First-principles data

phonons alone in PBEsol, at 300 K run on ReTi2B2 in P4/mbm, No. 127 finished: electronic mean free path ℓ at room temperature = 20.5 nm
phonons alone in PBEsol, at 300 K run on antifluorite Be2B finished: electronic mean free path ℓ at room temperature = 14.4 nm
phonons alone in PBEsol, at 300 K run on B20 ReSi finished: electronic mean free path ℓ at room temperature = 2.4 nm
phonons alone in PBEsol, at 300 K run on ZnPtLu2 in Fm-3m, No. 225 finished: electronic mean free path ℓ at room temperature = 6.9 nm
phonons alone in PBEsol, at 300 K run on Al2La2I in P63/mmc, No. 194 finished: electronic mean free path ℓ at room temperature = 9.3 nm
phonons alone in PBEsol, at 300 K run on Sn2SrLi in Cmcm, No. 63 finished: electronic mean free path ℓ at room temperature = 6.3 nm
phonons alone in PBEsol, at 300 K run on Y2PPo in R-3m finished: electronic mean free path ℓ at room temperature = 8.2 nm
phonons alone in PBEsol, at 300 K run on HfBiH in P4/nmm finished: electronic mean free path ℓ at room temperature = 6.6 nm
phonons alone in PBEsol, at 300 K run on L12 Al3Sc in Pm-3m, No. 221 finished: electronic mean free path ℓ at room temperature = 22.0 nm
phonons alone in PBEsol, at 300 K run on ZnAuCs in P4/nmm, No. 129 finished: electronic mean free path ℓ at room temperature = 7.5 nm
phonons alone in PBEsol, at 300 K run on trigonal BaSi2 in P-3m1 finished: electronic mean free path ℓ at room temperature = 8.3 nm
phonons alone in PBEsol, at 300 K run on SrPt3Be2 in P6/mmm finished: electronic mean free path ℓ at room temperature = 15.1 nm
phonons alone in PBEsol, at 300 K run on Ir2CsP2 in I4/mmm, No. 139 finished: electronic mean free path ℓ at room temperature = 13.0 nm
phonons alone in PBEsol, at 300 K run on Hf2Si in I4/mcm, No. 140 finished: electronic mean free path ℓ at room temperature = 9.4 nm
phonons alone in r2SCAN, at 300 K run on IrMoTi2 in Fm-3m, No. 225 finished: electronic mean free path ℓ at room temperature = 5.1 nm
phonons alone in PBEsol, at 300 K run on AuPt in P63/mmc, No. 194 finished: electronic mean free path ℓ at room temperature = 16.8 nm
phonons alone in PBEsol, at 300 K run on AlIrMgLi in F-43m, No. 216 finished: electronic mean free path ℓ at room temperature = 17.2 nm
phonons alone in r2SCAN, at 300 K run on In2Li3 in R-3m, No. 166 finished: electronic mean free path ℓ at room temperature = 14.9 nm
phonons alone in PBEsol, at 300 K run on Tl3AuBa in I4mm, No. 107 finished: electronic mean free path ℓ at room temperature = 3.9 nm
phonons alone in PBEsol, at 300 K run on SnZnCa in P63mc, No. 186 finished: electronic mean free path ℓ at room temperature = 27.2 nm
phonons alone in PBEsol, at 300 K run on InPd2Sb in P-6m2, No. 187 finished: electronic mean free path ℓ at room temperature = 7.7 nm
phonons alone in PBEsol, at 300 K run on PtCdBi in F-43m finished: electronic mean free path ℓ at room temperature = 12.1 nm
phonons alone in PBEsol, at 300 K run on Cd2CsSb2 in I4/mmm, No. 139 finished: electronic mean free path ℓ at room temperature = 5.7 nm
phonons alone in PBEsol, at 300 K run on Re3Ru in Imm2 finished: electronic mean free path ℓ at room temperature = 6.2 nm